{"compound": "CuGa2AsTe2", "space_group": "I-4m2", "method": "r2SCAN+rVV10", "calculated band gap [eV]": 0.38}
{"compound": "BiV2Te3I", "space_group": "No. 156", "method": "r2SCAN+D4", "shear modulus [GPa]": 17, "Young's modulus [GPa]": 43}